{"compound": "W", "space_group": "No. 229", "system": "iodine interstitial defect, lowest-energy site, I coordinated by 9 W, host W pushed off lattice sites, relative to I2 gas", "method": "DFT (r2SCAN)", "remark": "not checked against measurements; the small cell strains the interstitial, raising its energy", "E_sol (no ZPE) [eV]": 14.73, "ZPE-corrected solution energy [eV]": 14.77}
{"compound": "oxygen-deficient ferroelectric o-phase ZrO2 (Pca2_1), uncompensated, O-site vacancy fraction 3.12%", "system": "0% biaxially strained single-domain (001) film, Zr32O62 cell, axes 1 and 3 along the long axis and the fluorite-referenced polarization, respectively", "method": "r²SCAN+rVV10", "clamped-ion piezoelectric coefficient e33 [C/m2]": 0.67, "ionic contribution to the piezoelectric coefficient e33 [C/m2]": -2.70, "clamped-ion elastic constant C33 [GPa]": 403}
{"compound": "SiCl4 on the bare 4H-SiC(11-20) surface", "system": "coverage 0.93 per nm², reacted: split into SiCl3 (on C and Si) and Cl (on Si), 1 Si-Cl bond opened", "method": "r²SCAN+rVV10", "remark": "this method missed its lab check; other products may be lower", "reactive adsorption energy E_ads vs. gas-phase adsorbate (more negative = stronger binding) [eV]": -3.18}
{"compound": "α-quartz SiO2", "space_group": "P3221", "system": "F on O's site next to Ge on Si's site, charge 0, C1 symmetry, local vibrational mode: the only one, mainly a stretch of Si-F, in a phonon gap", "method": "DFT (r2SCAN)", "remark": "its lab check passed, but had no case like this", "change in harmonic wavenumber when one silicon-28 atom 1.57 Å from the defect's fluorine is replaced by silicon-30 [cm^-1]": -13.7}
{"compound": "parallel-aligned InSe homobilayer with AbbA-BccB stacking order", "system": "at 8 GPa vertical pressure, sites listed from the bottom up, capitals for anions", "method": "rev-vdW-DF2", "remark": "not checked against measurements", "calculated bandgap [eV]": 0.68}
{"compound": "amorphous InGaZnO4", "system": "Ga atom (neighbours O at 1.87, 1.88, 2.02, 2.03 and 2.09 Å; nearest metal In at 3.03 Å; 2.71 Å from the defect) at interstitial H (charge +1; as a hydroxyl; nearest metals In at 2.5 Å, In at 2.7 Å, In at 2.7 Å, Ga at 2.7 Å and Ga at 2.8 Å)", "method": "r²SCAN ΔSCF", "remark": "not checked against measurements; a learned potential made the glass; without the cell's charged background, about 0.2 eV higher per unit of positive charge", "XPS chemical shift ΔE_b of the Ga 2p level relative to its mean in the defect-free film [eV]": 0.47}
{"compound": "C on Si's site with added H near the interface of HfO2/SiO2 on Si0.75Ge0.25(001) strained to Si", "system": "3.1 Å into the Si0.75Ge0.25 from interface 1, the upper (001) face of Si0.75Ge0.25 against SiO2", "method": "HISS", "remark": "one site in one model; not checked against measurements", "detachment energy of hydrogen as a free atom, with the charge state staying at 0 [eV]": 2.19, "binding energy of H in the p-type limit (E_F at the Si0.75Ge0.25 VBM, free-atom reference, positive if bound) [eV]": 2.19, "binding energy with respect to free atomic hydrogen for a mid-gap Fermi level in Si0.75Ge0.25 (positive means favourable) [eV]": 2.19, "E_bind(H) (isolated-atom reference, exothermic positive, E_F = E_CBM of Si0.75Ge0.25) [eV]": 2.37}
{"compound": "bis(N,N'-diisopropylacetamidinato)nickel adsorbed on bare NiSi(010), in the setting Pnma, whose b is the shortest axis", "system": "coverage 0.44 per nm², intact", "method": "r²SCAN+rVV10", "remark": "partly dissociated, with a bond stretched by over 18%; the thin slab distorts; the surface is metastable, as it has a lower form", "substrate deformation energy E_def,sub [eV]": 0.28, "adsorbate preparation energy [eV]": 3.35, "E_int between the deformed adsorbate and surface [eV]": -7.42, "nonlocal vdW term of the adsorption energy [eV]": -1.55}